DFT results

According to TASK on r2SCAN geometries, Bi-doped Si (Fd-3m, 2.3×10²⁰ cm⁻³, 0.463 at.% substitutional Bi) (periodically doped with neutral impurities, r2SCAN cell parameters from before doping, excluding SOC) (remark: not checked against measurements) has a root-mean-square matrix element for electron scattering by dopants, multiplied by the cell volume, at wavevector transfer 0.39 Å⁻¹ and 0.00 eV from the band edge of 110 eV Å³. At the r²SCAN level, heavily Sb-doped Si3Ge (P-4m2) with 2.08% substitution on the Ge sublattice (2.5×10²⁰ cm⁻³) (ordered alloy, periodically repeated neutral dopants, lattice constants fixed at the undoped r2SCAN values, no SOC) (remark: not checked against measurements) shows a root-mean-square matrix element for electron scattering by dopants, multiplied by the cell volume, at wavevector transfer 0.38 Å⁻¹ and 0.18 eV from the band edge of 13 eV Å³.